Simulation summary

Q: What does G₀W₀@r2SCAN give for B1 strontium monoxide?
A: The calculated direct–fundamental quasiparticle gap difference (G₀W₀, electron–hole interaction neglected) is 0.13 eV.